Ni2GaAs [Pmn21]
functional: PET-OMat-S (machine-learned potential)
G_Hill: 49.85 GPa
Hill Young's modulus E_H: 132.5 GPa